formula & space group & system & method & remark & result \\
\hline
amorphous In-Ga-Zn oxide (In:Ga:Zn = 5:1:3) & - & O atom (bonded to 1 In and 2 Ga; 1.82 Å from the defect) at interstitial H (charge -1; as a hydroxyl; nearest metals Zn at 2.6 Å, In at 2.6 Å, Ga at 2.6 Å, Zn at 2.6 Å and Ga at 2.7 Å) & LAK on r²SCAN geometries & such values missed their lab check; a learned potential made the glass; it may ionize in a larger cell; metals trap two of the electrons, and in HSE06 such forms are almost never as stable as charge +1; includes a lasting rearrangement of the glass & oxygen-17 quadrupolar coupling C_Q 4.59 MHz \\
Ta6 cluster adsorbed on monolayer MoTe₂ & - & lowest form found, unreacted with the surface & HSE06+D3(BJ)//r²SCAN+rVV10 & the same calculation in r2SCAN+rVV10 missed its lab check; the program warned about an electronic state & E_bind per atom, free-atom reference (positive = stable) 5.42 eV; reaction energy for dissociation into adsorbed fragments of 4 and 2 atoms 5.09 eV \\
titanium & P6₃/mmc & (112̄0) facet, 16.1 Å slab, relaxed in the 1×1 cell, cut between atomic planes 1.47 Å apart, for the Ti atom 1.40 Å below the outermost atom & DFT (r2SCAN) & a lower magnetic state may have been missed; in r2SCAN the structure is unstable, or nearly so, even before it's strained; r2SCAN probably overstates the clean faces' magnetism & outward displacement from the ideal bulk position -0.05 Å; lateral atomic relaxation from the bulk-truncated position 0.04 Å; nearest-neighbor Ti-Ti distance 2.707 Å \\
divanadium nitride & P3̄1m & Pt in an interstitial position & PBEsol on r²SCAN geometries & not checked against measurements & solution energy of Pt relative to bulk Pt 4.89 eV \\